Simulation summary

* MnGeSb2O8 (Cmmm, orthorhombic): r²SCAN (remark: not the ground state) volume per atom 11 A^3/atom
* MnFeIn (Pnma, orthorhombic): r²SCAN bulk modulus K 99 GPa